| Crystal | Space group | Case | Theory | Remark | Result | measured |
|---|---|---|---|---|---|---|
| α-Si₃N₄ | #159 | Li_Si, 6c site, 4-fold coordinated by nitrogen, average site–N distance 1.74 Å | hybrid DFT (HSE06) | the host's gap may be too narrow | acceptor level (0/−) above Ev 0.95 eV; acceptor level (0/−) below Ec 5.18 eV; transition level (−/3−) above Ev 2.67 eV; transition level (−/3−) below Ec 3.46 eV | - |
| two adjacent Se vacancies on the same face of suspended single-layer 1T-ZrSe₂ | - | - | hybrid DFT (HSE06) | a shallow level, mostly set by the cell's size; depends on the cell's size; an unsure charge correction; such values missed their lab check | double donor level (2+/+) above Ev 0.78 eV; double donor level (2+/+) below Ec 0.43 eV; vacuum-referenced (+2/+1) charge transition level -5.40 eV | - |
| antimony interstitial in amorphous Al₂O₃ | - | mean of per-cell minimum-energy sites | DD-PBE0 on r2SCAN geometries | not checked against measurements; a learned potential made the glass; charge or spin leaves the guest in some cells; an electronic state is unsure | transition level (4+/3+) above Ev 1.42 eV | - |
| free-standing 2H-WS₂ monolayer with one W atom replaced by vanadium and one H atom adsorbed beside it | - | - | hybrid DFT (HSE06) | the same atoms are lower as another defect; such values missed their lab check | donor level (+/0) above Ev -0.22 eV; donor level (+/0) below Ec 2.58 eV; vacuum-referenced (+1/0) charge transition level -6.33 eV; acceptor level (0/−) above Ev 1.81 eV; acceptor level (0/−) below Ec 0.55 eV; vacuum-referenced (0/-1) charge transition level -4.30 eV | - |
| wurtzite ZnO | P63mc | Cu on Zn's site next to interstitial Li, in its lowest form at each charge | hybrid DFT (HSE06) | not checked against measurements | donor level (+/0) above Ev 1.65 eV; pressure coefficient of the (+1/0) transition level relative to the valence band maximum 18 meV/GPa; shift per unit pressure of the (+1/0) trap depth measured from the conduction band edge, EC − ET -1 meV/GPa | - |
| cubic BAs | #216 | Sn_B | r2SCAN with HSE06 band edges + a hydrogenic model with r2SCAN's band mass | this method missed its lab check | donor level (+/0) above Ev 1.78 eV; donor level (+/0) below Ec 0.05 eV | - |
| alpha-Al₂O₃ | #167 | In_Al | DD-RSH-CAM | the host's gap may be too wide | transition level (0/2−) above Ev 8.83 eV; transition level (0/2−) below Ec 1.15 eV | - |
| GaAl7N8 | Cm | Pt on Al's site, an ordered alloy, on the 2a site with 4 N neighbours at a mean 1.90 Å | G0W0 from r2SCAN + r2SCAN relaxation energies | spin-orbit coupling matters here, and is left out; less sure for a partly filled d or f shell; an unsure finite-size correction; the host's gap may be too narrow; not converged with the cell's size; not checked against measurements | triple acceptor level (2−/3−) above Ev 4.54 eV | - |
| ruthenium interstitial in amorphous HfO₂ | - | mean of per-cell minimum-energy sites | DFT (r2SCAN) | not checked against measurements; a learned potential made the glass | transition level (4+/3+) above Ev 1.14 eV; triple donor level (3+/2+) above Ev 1.57 eV; double donor level (2+/+) above Ev 2.39 eV; donor level (+/0) above Ev 2.43 eV; acceptor level (0/−) above Ev 3.67 eV | - |
| HfZrO4 | Cmmm | Al on Zr's site | hybrid DFT (HSE06) | the host's gap may be too narrow; not checked against measurements | transition level (+/−) above Ev 0.73 eV; transition level (+/−) below Ec 4.59 eV | - |
| ScAl7N8 | Cm | interstitial Zn, an ordered alloy | DD-RSH-CAM | a lower state may be missing; this method missed its lab check | transition level (2+/0) above Ev 4.45 eV; transition level (2+/0) below Ec 1.56 eV | - |
| CuAu-ordered GaAlAs2 | P-4m2 | Zr on Al's site, an ordered alloy | DD-RSH-CAM | less sure for a partly filled d or f shell; a charge may not be stable; this method missed its lab check | acceptor level (0/−) above Ev 1.97 eV; acceptor level (0/−) below Ec 0.06 eV | - |
| baddeleyite-type HfO₂ | - | Nᵢ, μ_tot(q = +1) = 0 μB, μ_tot(q = 0) = 1 μB, q = +1 in a metastable atomic configuration | hybrid DFT (HSE06) | - | donor level (+/0) above Ev 2.42 eV; donor level (+/0) below Ec 3.30 eV | - |
| beta-Ga₂O₃ | - | N_O, lowest formation energy configuration for each q | hybrid DFT (HSE06) | not checked against measurements | donor level (+/0) above Ev 1.63 eV; pressure coefficient of the (+1/0) transition level relative to the valence band maximum -8 meV/GPa; shift per unit pressure of the (+1/0) trap depth measured from the conduction band edge, EC − ET 54 meV/GPa | - |
| ZrO2 | P42/nmc | Sr on Zr's site | r2SCAN with HSE06 band edges | the host's gap may be too narrow; the carriers probably lie mostly on the host's atoms | transition level (0/2−) above Ev 1.46 eV; transition level (0/2−) below Ec 4.25 eV | - |
| aluminum nitride (AlN) | - | B_Al–V_N pair, lowest formation energy configuration for each q | DFT (r2SCAN) | not checked against measurements | donor level (+/0) above Ev 3.96 eV; pressure coefficient of the (+1/0) transition level relative to the valence band maximum -2 meV/GPa; shift per unit pressure of the (+1/0) trap depth measured from the conduction band edge, EC − ET 44 meV/GPa | - |
| 4H-SiC | #186 | Feᵢ, total spin moment of 2 μB in the 0 charge state and 1 μB in the -1 charge state | hybrid DFT (HSE06) | - | acceptor level (0/−) above Ev 2.63 eV; acceptor level (0/−) below Ec 0.51 eV | - |
| an adatom of O on free-standing monolayer GeSe (puckered) | - | - | dielectric-dependent range-separated hybrid r2SCAN | the same atoms are lower as another defect; an unsure charge correction; such values missed their lab check | transition level (0/2−) above Ev 1.66 eV; transition level (0/2−) below Ec 0.99 eV; vacuum-referenced (0/-2) charge transition level -3.85 eV | - |
| Si | - | Nᵢ | G0W0 from r2SCAN + r2SCAN relaxation energies | a lower state may be missing; not converged with the cell's size; not checked against measurements | donor level (+/0) above Ev 0.61 eV; acceptor level (0/−) above Ev 0.90 eV | Si (Fd-3m): defect level below the conduction band = 0.142 eV (for N, donor, implanted at 625 C, possibly interstitial N) |
| c-BN | - | Coᵢ | r2SCAN with HSE06 band edges | a lower state may be missing; less sure for a partly filled d or f shell; the host's gap may be too narrow | donor level (+/0) above Ev 3.64 eV; donor level (+/0) below Ec 2.15 eV; acceptor level (0/−) above Ev 3.90 eV; acceptor level (0/−) below Ec 1.89 eV | - |
| B₄C | #8 | Cl_C, at the 2a Wyckoff position with 4 B nearest neighbours, average distance 1.56 Å | DD-RSH-CAM | - | triple donor level (3+/2+) above Ev 0.75 eV; triple donor level (3+/2+) below Ec 3.26 eV; double donor level (2+/+) above Ev 1.23 eV; double donor level (2+/+) below Ec 2.78 eV; donor level (+/0) above Ev 2.26 eV; donor level (+/0) below Ec 1.76 eV | - |
| InGaZnO4 | P2/m | Tc on Ga's site, with its cations ordered, net spin 1 μB at charge +3 and 2 μB at charge +2 | DFT (r2SCAN) | one charge would lose its carrier to a band; this method missed its lab check | triple donor level (3+/2+) above Ev -0.25 eV; triple donor level (3+/2+) below Ec 2.04 eV | - |
| Sb substitutional at the Se site of freestanding single-layer 2H-WSe₂ | - | - | r2SCAN+rVV10 | such values missed their lab check | donor level (+/0) above Ev -0.23 eV; donor level (+/0) below Ec 1.94 eV; vacuum-referenced (+1/0) charge transition level -5.58 eV; acceptor level (0/−) above Ev 0.54 eV; acceptor level (0/−) below Ec 1.16 eV; vacuum-referenced (0/-1) charge transition level -4.80 eV | - |
| sinoite (Si₂N₂O) | - | V_N, total spin moment of 0 μB in the +3 charge state and 1 μB in the +2 charge state | DD-r2SCAN | the same atoms are lower as another defect; one charge is never the lowest (negative U) | triple donor level (3+/2+) above Ev 1.60 eV; triple donor level (3+/2+) below Ec 6.45 eV | - |
| C | #227 | Cu_C, lowest formation energy configuration for each q | DD-r2SCAN | - | double acceptor level (−/2−) above Ev 4.20 eV; pressure coefficient of the (-1/-2) transition level relative to the valence band maximum 3 meV/GPa; shift per unit pressure of the (-1/-2) trap depth measured from the conduction band edge, EC − ET 2 meV/GPa | - |
| Cr interstitial inside the layer of free-standing monolayer 2H-MoTe₂ | - | - | rev-vdW-DF2 | its spin or shape changed in this method; such values missed their lab check | donor level (+/0) above Ev 0.41 eV; donor level (+/0) below Ec 0.70 eV; vacuum-referenced (+1/0) charge transition level -4.67 eV; acceptor level (0/−) above Ev 1.07 eV; acceptor level (0/−) below Ec 0.04 eV; vacuum-referenced (0/-1) charge transition level -4.01 eV | - |
| an extra Zn atom in amorphous SiOₓ with x = 1.75 | - | mean over cells' lowest sites | DD-PBE0 on r2SCAN geometries | not checked against measurements; the glass is a bond-switching model | transition level (2+/0) above Ev 2.91 eV | - |
| zinc telluride (ZnTe) | - | Coᵢ | G0W0 from r2SCAN + r2SCAN+rVV10 relaxation energies | a lower state may be missing; spin-orbit coupling matters here, and is left out; less sure for a partly filled d or f shell; a charge may not be stable; not converged with the cell's size; not checked against measurements | acceptor level (0/−) above Ev 2.33 eV; double acceptor level (−/2−) above Ev 2.66 eV | - |
| F_S in free-standing monolayer 1T-SnS₂ | - | - | hybrid DFT (HSE06) | depends on the cell's size; such values missed their lab check | donor level (+/0) above Ev 2.06 eV; donor level (+/0) below Ec 0.47 eV; vacuum-referenced (+1/0) charge transition level -5.38 eV | - |
| indium aluminum nitride (InAl₇N₈) | #8 | P_Al, alloy with ordered site occupancy, 2a crystallographic site with 4 adjacent nitrogen atoms, 1.91 Å away on average | r2SCAN with HSE06 band edges | the host's gap may be too narrow | transition level (2+/0) above Ev 3.58 eV; transition level (2+/0) below Ec 0.95 eV | - |
| B-Ta₂O₅ | #15 | Agᵢ | r2SCAN with HSE06 band edges | a lower state may be missing; less sure for a partly filled d or f shell; an unsure finite-size correction; the host's gap is unsure | transition level (4+/3+) above Ev 0.87 eV; transition level (4+/3+) below Ec 3.87 eV | - |
| bixbyite In2O3 | Ia-3 | interstitial F, in its lowest form at each charge | HSEsol | not checked against measurements | acceptor level (0/−) above Ev 0.88 eV; pressure coefficient of the (0/-1) transition level relative to the valence band maximum -9 meV/GPa; shift per unit pressure of the (0/-1) trap depth measured from the conduction band edge, EC − ET 44 meV/GPa | - |